Crystal & Case & Functional & Vibrational frequency of O in the fixed host (lowest of three modes) [cm⁻¹] & Vibrational frequency of O in the fixed host (middle of three modes) [cm⁻¹] & Vibrational frequency of O in the fixed host (highest of three modes) [cm⁻¹] \\
\hline
interstitial O beneath the Si-terminated (011) surface of MnP-type RhSi & axes b < a < c, O adlayer of 5.1 atoms/nm² (4 per cell), minimum-energy site ≤ 2.15 Å deep for the most weakly bound atom, with the rest left on the surface & rev-vdW-DF2 & 243 & 424 & 597 \\